Calculated properties

At the DFT-PBEsol level, a neutral vacancy on the Cd sublattice (V_Cd) in chalcopyrite CdSnAs₂ (32-atom supercell) shows a mean outward shift of the defect site's first shell of neighbours of -0.366 Å and a largest shift of a host atom of 0.387 Å.